NaMoIn2F6 (P4/mmm), P4/mmm site ordering, fraction of unlike pairs = 33% / DFT-LDA (remark: doubtful: it includes the strain energy of another functional's geometry) / relative energy vs. Fm-3m ordering 69.53 meV per atom
TiCo2Ge (P4/mmm) / r²SCAN+rVV10 (remark: doubtful: it includes the strain energy of another functional's geometry) / relative energy vs. Fm-3m ordering 323.4 meV per atom
RhCoAl2 (Pm-3m) / DFT (r2SCAN) (remark: doubtful: it includes the strain energy of another functional's geometry) / relative energy vs. Fm-3m ordering -21.95 meV per atom
Pd2AuTl (P4_2/mmc) / DFT-LDA (remark: doubtful: it includes the strain energy of another functional's geometry) / relative energy vs. Fm-3m ordering 32.40 meV per atom
Co2FeSi (P4_2/mmc) / DFT-LDA (remark: doubtful: it includes the strain energy of another functional's geometry) / relative energy vs. Fm-3m ordering 51.19 meV per atom
Ba2InBiO6 (P4/mmm), P4/mmm site ordering, fraction of unlike pairs = 67% / PET-OMat-S+D3(BJ) (machine-learned potential) / relative energy vs. Fm-3m ordering 15.78 meV per atom
RhPdIn2 (Pm-3m) / DFT (r2SCAN) (remark: doubtful) / relative energy vs. Fm-3m ordering -12.33 meV per atom
Ba2MgMoO6 (P4/mmm), P4/mmm site ordering, fraction of unlike pairs = 67% / DFT (PBEsol) / relative energy vs. Fm-3m ordering 80.37 meV per atom